Calculated properties

[an optimally tuned hybrid (PBE-based, with a spin-orbit correction)] Lu4Zr3O12 [P-1]: calculated energy difference ΔE_g between the smallest direct and fundamental band gaps using the optimally tuned (OT) hybrid = 0.12 eV
[an optimally tuned hybrid (PBE-based, with a spin-orbit correction)] SrLuCuSe₃ [Cmcm]: calculated energy difference ΔE_g between the smallest direct and fundamental band gaps using the optimally tuned (OT) hybrid = 0.29 eV